DFT results

Crystal  System  Functional  Remark  E_t − E_v (0/-2), a-In2O3 [eV]
interstitial oxygen near the interface between amorphous HfO2 and the underlying amorphous In2O3  1.7 Å into the amorphous HfO2 from interface 2, bonded to 2 In + 1 O at charge +2, bonded to 2 Hf + 1 In at charge -2  TASK  one site in one model; includes a wider rearrangement of the stack; the defect moves or rebonds away from this site; not converged with the cell's size; the same calculation in HSE06 missed its lab check  1.05